[DFT-r2SCAN] an In dangling bond (backed by two P and one O) with Si in place of the In near the interface of Al2O3 on In-terminated InP(001), 0.4 Å into the InP from interface 1, the upper cation-terminated (001) face of InP against Al2O3 (remark: one site in one model; shallow levels aren't counted; the defect moves or rebonds away from this site): equilibrium charge state with EF = E_VBM of InP = 2 e, q (EF at InP CBM) = 0.00 e
[TASK] O vacancy in the interfacial region between HfO2 and the In-terminated InP(001) substrate, 1.2 Å into the amorphous HfO2 from interface 1, the upper cation-terminated (001) face of InP against HfO2, at a site bonded to 2 Hf + 1 In (remark: one site in one model; shallow levels aren't counted; a nearby site is lower; a lower state of another sort isn't counted; a lower structure may be missing): equilibrium charge state with EF = E_VBM of InP = 2 e, q (EF at InP CBM) = 0.00 e